Calculated properties

When the reaction MoO2Cl2 → MoOCl2* + O* at a full inhibitor layer of butanethiol (bound by BuSH → C4H9S* + H*; 4.4 per nm²), less one molecule per cell, on bare NiSi(010), in the setting Pnma, whose b is the shortest axis (1.13 nm² cell) is calculated with r2SCAN+rVV10 (remark: not checked against measurements; the reference layer relaxed to a lower form; the slab has a lower form), the ΔE$_{rxn}$ (separated reactants → adsorbed products) is -2.70 eV. When the reaction [C2H3O2]* + HfCp2Me2 → Me* + [C2H3O2]Hf(C5H5)2Me* (HfCp2Me2 = bis(cyclopentadienyl)dimethylhafnium) at a full inhibitor layer of acetic acid (bound by AcOH → C2H3O2* + ½ H2; 6.7 per nm²), less one molecule per cell, on bare Cu(111) (1.48 nm² cell, gas at 10 Pa) is calculated with transition-state theory on rev-vdW-DF2//r2SCAN+rVV10 (remark: not checked against measurements; from a constrained structure, not a true saddle; the product can fall back, so it assumes a further step that takes 1 s; with estimated vibrations), the log₁₀ of the net reaction rate per surface site (s⁻¹) at 150 °C, side reactions ignored is -6.2, the log₁₀ of the net reaction rate per surface site (s⁻¹) at 250 °C, side reactions ignored is -5.4 and the log₁₀ of the net reaction rate per surface site (s⁻¹) at 350 °C, side reactions ignored is -5.4. We ran r2SCAN+rVV10 on the reaction HfCp(NMe2)3 → Hf(C5H5)(NMe2)2* + NMe2* (HfCp(NMe2)3 = (cyclopentadienyl)tris(dimethylamido)hafnium) at a full inhibitor layer of (dimethylamino)dimethyl(octyl)silane (bound by SiMe2(nOct)(NMe2) → SiC11H26N* + CH3*; 1.3 per nm²) on bare W(110) (1.48 nm² cell) (remark: not checked against measurements; the inhibitors move aside, over an unknown barrier) and found that its ΔE$_{rxn}$ (separated reactants → adsorbed products) is 0.74 eV. When the reaction C4H9S* → C4H8 + S* + H* at a full inhibitor layer of butanethiol (bound by BuSH + NH2* → C4H9S* + NH3; 3.8 per nm²) on aminated monoclinic HfO2(001), with 3.8 bridging NH2 and 3.8 bridging OH per nm² (1.06 nm² cell) is calculated with transition-state theory on optB88-vdW//r2SCAN+rVV10 (remark: r2SCAN+rVV10 missed its lab check on layers' densities and losses; a higher saddle may lie on the way; other bonds change too; the slab has a lower form; with estimated vibrations), the 250 °C rate constant in the forward direction, as log10(k/s⁻¹) is -13.0.